Computed values

HSE06 run on B-Nb2O5 (space group C2/c), Co on Nb's site, with the pure elements as reservoirs (remark: a hybrid suits this metal reservoir poorly; not checked against measurements) finished: formation energy with the Fermi level at midgap = 7.52 eV, stable charge state q at midgap EF = -2 e, E_f(q = +4, EF = E_VBM) = 3.71 eV, E_f(q = +3, EF = E_VBM) = 4.16 eV, E_f(q = -2, EF = E_VBM) = 11.60 eV, E_f(q = -3, EF = E_VBM) = 13.87 eV
B3LYP-D4/C-PCM run on second intermediate formed when F⁻ cleaves the Si-O bond of Si(OSiH3)F2-OSiH3 (cluster model of SiO2) in water, 4 further explicit waters, etchant at 1 mol/L, associative path; at this point: adduct finished: Si–O distance to the leaving group = 1.760 Å
harmonic transition-state theory on r²SCAN+rVV10//rev-vdW-DF2 run on CH3OH(ads) → CH2OH(ads) + H(ads) on Ir(211) at a CO precoverage of 9.1 nm⁻², 1.09 nm² of surface per periodic cell (remark: the same calculation in rev-vdW-DF2 missed its lab check on clean surfaces' barriers) finished: base-10 logarithm of the forward reaction rate constant in s⁻¹ at 200 °C = 4.2, base-10 logarithm of the forward reaction rate constant in s⁻¹ at 300 °C = 5.6, base-10 logarithm of the forward reaction rate constant in s⁻¹ at 400 °C = 6.6, decadic logarithm of the reactive sticking coefficient at 300 °C in the absence of blocking by the layer = -3.9
r2SCAN run on copper-doped ZnTe (F-43m) with a dopant concentration of 5.6×10²⁰ atoms/cm³ (3.12% of the zinc replaced), neutral dopants in a periodic supercell, lattice constants fixed at the undoped r2SCAN+rVV10 values, without SOC (remark: not checked against measurements) finished: ΔE on doping of the lowest split VBM level = -0.495 eV, spectral weight of the lowest sublevel of the split valence band edge = 11 %, energy shift upon doping of the second-lowest component of the split valence band maximum = 0.142 eV, SW of the 2nd-lowest VBM sublevel = 87 %
PBEsol on r²SCAN geometries run on tetragonal molybdenum disilicide (space group I4/mmm), substitutional Sb on the Mo site (Sb_Mo) (remark: not checked against measurements; may not be converged with the cell's size) finished: solution energy of Sb relative to bulk Sb and bulk Mo = 6.91 eV
LAK on r²SCAN geometries run on amorphous In-Ga oxide (In:Ga = 1:5), Ga atom (with a share of the trapped electrons; neighbours O at 1.91, 1.99 and 2.03 Å; H at 1.72 Å; nearest metal In at 2.75 Å; 1.72 Å from the defect) at an O vacancy holding one H (charge -1; as H on metal; the missing O was bonded to 1 In and 2 Ga; nearest metals In at 1.9 Å, Ga at 2.0 Å, Ga at 2.8 Å, Ga at 3.5 Å and Ga at 3.6 Å) (remark: such values missed their lab check; a learned potential made the glass; it may ionize in a larger cell; metals trap two of the electrons, and in HSE06 such forms are almost never as stable as charge +1) finished: quadrupole interaction constant C_Q of the ⁷¹Ga nucleus = 15.5 MHz, EFG asymmetry parameter η = 0.73
HSE06 on r²SCAN geometries run on amorphous In-Ga oxide (In:Ga = 1:1), O atom (bonded to 1 In and 2 Ga; 3.45 Å from the defect) at interstitial H (charge +1; as a hydroxyl; nearest metals Ga at 2.4 Å, Ga at 2.5 Å, In at 2.6 Å, In at 2.6 Å and In at 2.7 Å) (remark: such values missed their lab check; a learned potential made the glass) finished: NQCC C_Q for ¹⁷O = 6.09 MHz
r²SCAN+rVV10 run on alpha-cristobalite SiO2 (101) surface carrying 4.9 × 10¹⁴ single silanols/cm², band of the bend of OH bonded to Si (mixed with the Si-O stretch of OH bonded to Si; the 4th highest in wavenumber of 4 such; one mode per cell) at the reacting site after the step O-Ru(C5H5)* + HCOOH → O-Ru(O2CH)* + CpH (earlier: RuCp2 binds at O-H and loses Cp as CpH), cell covering 1.6 square nanometres (remark: not checked against measurements; the product may have lower forms) finished: IR intensity per cell from the dynamic dipole normal to the surface = 41 km/mol
optB88-vdW on rev-vdW-DF2 geometries run on bare Co(0001), ordered monolayer of the alkyne C8H6 (R-C≡CH → RCC* + ½ H2, R = phenyl), 3.17 molecules per nm², 1 per cell (remark: this kind of calculation missed its lab check; such changes were mostly too negative; noisy by about 0.05 eV) finished: work function shift relative to the uncoated surface = -1.17 eV
r²SCAN+rVV10 run on initially bare Ta(110), after adsorbing 1.1 O per nm², 0.92 nm² cell finished: number of broken back bonds per cell = 0
r²SCAN+rVV10 run on bare NiSi(010), in the setting Pnma, whose b is the shortest axis, F atom (bonded to Ta, and to Ni of the surface) of intact adsorbed TaF5, coverage 0.89 per nm² (remark: the thin slab distorts; the surface is metastable, as it has a lower form; partly dissociated, with a bond stretched by over 18%; at best metastable, as a reacted form is lower) finished: fluorine–tantalum bond length = 1.93 Å, F–Ni bond length to the surface = 2.21 Å, height h above the top non-H atom of the adsorbate-free slab = 2.5 Å
PBE0-D3(BJ) on r²SCAN+rVV10 geometries run on Ga2O3 in non-crystalline form, reaction Ga-O + H2S → Ga-SH + H-O of one molecule with one Ga-O bond, one bond chosen for a low-lying TS, d(Ga–O) = 1.91 Å, ∠Ga–O–Ga = 120° and 121° from this bond, 5 O on the attacked Ga, 3 Ga on the leaving O (remark: the same calculation in r2SCAN+rVV10 missed its lab check on reaction energies; a learned potential made the glass; other bonds change too; the search is unsure in glasses with a metal; the attacked bond doesn't fully break) finished: E(product) − E(empty glass) − E(free molecule) = 0.34 eV
ωB97M-V/SMD//B3LYP-D4 with no outer waters run on [Zr(C5H7O2)2(H2O)4]²⁺(aq), square antiprismatic, singlet, ligand bound by 4 carbonyl O; ligand, in any protonation state: acetylacetonate finished: HOMO energy level (E_HOMO) = -9.316 eV, lowest unoccupied MO energy (orbital may be spatially diffuse) = 0.034 eV, continuum solvation energy = -738.0 kJ/mol, dipole moment μ about the centre of mass = 10.14 D
rev-vdW-DF2//r²SCAN+rVV10 run on bare GaSb(110) surface, neutral Te atom on Sb's site, cell cross-section 1.58 nm² parallel to the surface (remark: r2SCAN+rVV10 missed its lab check; may include the trapping of the dopant's carrier) finished: surface segregation energy from the 6th atomic layer, negative if favorable = -0.50 eV, ΔE_seg from layer 6 to layer 2, negative when the atom prefers layer 2 = -0.13 eV, E(layer 3) − E(layer 6) = 0.01 eV, segregation energy from layer 6 to layer 4, negative if favorable = 0.02 eV
RPBE//rev-vdW-DF2 run on the reaction H2* → 2 H* on Mo(110) precovered with 1.8 CH2CHCHCH2 per nm², 1.12 nm² cell (remark: the layer has a lower arrangement that the search missed) finished: activation energy from the adsorbed reactant = 0.13 eV, Ea of the reverse step, with the products adsorbed apart as the reference = 1.15 eV, transition-state energy relative to the gas-phase reactant = -0.09 eV
HSE06 run on cubic MgZn7Se8 (space group F-43m), B interstitial (B_i), alloy with an ordered atomic arrangement (remark: the guest may have taken a host atom's site) finished: B–Se nearest-neighbour bond length for charge +3 = 2.09 Å
HSE06 run on 2H-MoS2 (space group P63/mmc), C on S's site next to F on S's site, 2H polytype, at the measured lattice, charge -1, Cs symmetry, local vibrational mode: the 3rd highest of 4 finished: harmonic frequency = 624 1/cm
r2SCAN run on initially clean Cu(111) with 18.2 Cl atoms added per nm², recoil ejection of Cl from the surface, outermost Cl atom with 2 Cl-Cu bonds to the surface, recoil along the outward surface normal, 0.66 nm² cell, 0 K finished: ⟨d(Cl-Cu)⟩ to the surface before the kick = 2.20 Å, atoms-in-molecules (AIM) charge on the kicked Cl before the impulse = -0.50 e, average Bader charge on the bonded Cu neighbours prior to recoil = 0.67 e
LAK ΔSCF on r²SCAN geometries run on metal-insulator-metal stack of monoclinic (010) ZrO2 with (001) TiN electrodes and an additional oxygen dose of 5.5 × 10¹⁴ atoms/cm², Ti atom (bonded to 5 N at 1.93 to 2.16 Å and 1 F at 2.45 Å; bonded to the added F; 2.2 Å into the electrode from the electrode's outer plane) at interstitial F (2.4 Å into the electrode from the electrode's outer plane) in a stack (remark: atoms' shifts narrowly missed their lab check; one small model of the interface; includes a wider rearrangement of the stack; atoms move off their sites) finished: ΔBE (Ti 2p, same atom, with defect minus without) = -0.24 eV
ωB97M-V/C-PCM//B3LYP-D4 run on the aqueous cleavage of the Y-O bond of YF2(H2O)-OY(OH)2(H2O) (a cluster model of Y2O3) by HF with H3O⁺, 3 further explicit waters, etchant at 1 mol/L, its parts already together, a path on which the metal first binds the new group (remark: this method missed its lab check; the change with temperature is unreliable; the metal has fewer neighbors than in many solids, so may react far more easily than its film; the metal may hold too few waters; ωB97M-V's barriers on metals are below measured ones; forms with a further bridge, which can be much lower, were left out) finished: log10 of the Eyring rate constant per bond (s⁻¹) at 80 °C and 1 M preassociated etchant = 7.0
rev-vdW-DF2//r²SCAN+rVV10 run on H-terminated Ge(001)-(2×1), reaction GeH3SiH3(g) + H* → SiH3* + GeH4(g) (exchange with a surface group; the molecule's Si atom gives one of its own H atoms to the leaving group, and takes the surface's) at a surface Ge atom, cell cross-section 2.56 nm² parallel to the surface (remark: not checked against measurements; a higher saddle may lie on the way; a lower path may exist) finished: Ea from the adsorbed state = 2.26 eV, ΔE‡ measured from the infinitely separated reactants = 1.92 eV, energy barrier of the reverse surface reaction, from adsorbed products = 2.37 eV, overall activation energy, largest rise from any state to a later one, with desorption included = 2.26 eV
LAK on r²SCAN geometries run on amorphous In-Ga oxide (In:Ga = 2:1), O atom (bonded to 2 In and 1 Ga at 1.83 to 2.26 Å), defect-free, quenched sample 7 (remark: such values missed their lab check; a learned potential made the glass) finished: NQCC C_Q for ¹⁷O = 3.77 MHz
HSE06 ΔSCF run on SiO2 on Si(001), O atom (bonded to 2 Si at 1.61 to 1.62 Å with an angle of 132°; 4.5 Å from the defect's centre; 0.5 Å into the amorphous SiO2 from the interface) at In on Si's site with added H (charge 0; 3.2 Å into the Si from the interface) in a stack (remark: atoms' shifts narrowly missed their lab check; one small model of the interface) finished: oxygen 1s binding energy minus its average over the interior of the amorphous SiO2 lacking the defect = -0.85 eV
DD-r²SCAN run on silicon-I, pair made of a substitutional Al impurity and a substitutional Pt impurity (Al_Si–Pt_Si), μ_tot(q = 0) = 1 μB, μ_tot(q = -1) = 0 μB (remark: the spin is unsure; from an extrapolated curve; such barriers missed their lab check, and real ones can be far lower) finished: electron capture barrier Eb (classical, CCD, initial charge state q = 0) = 0.17 eV